CH3C(CH2)NC(CH3)NC(CH3)CH3 adsorbed on Ni-terminated δ-Ni2Si(100) (axes b < a < c) was studied in optB88-vdW//rev-vdW-DF2 (remark: the same calculation in rev-vdW-DF2 missed its lab check on binding energies), where its harmonic free energy of adsorption at 10 Pa (200 °C) equals -1.17 eV, its harmonic free energy of adsorption at 10 Pa (300 °C) equals -0.82 eV and its harmonic free energy of adsorption at 10 Pa (400 °C) equals -0.48 eV.
Within optB88-vdW//rev-vdW-DF2, CH2CO/Mo(111) (remark: the same calculation in rev-vdW-DF2 missed its lab check on binding energies) is found to have a harmonic free energy of adsorption at 10 Pa (200 °C) of -1.36 eV, a harmonic free energy of adsorption at 10 Pa (300 °C) of -1.10 eV and a harmonic free energy of adsorption at 10 Pa (400 °C) of -0.83 eV.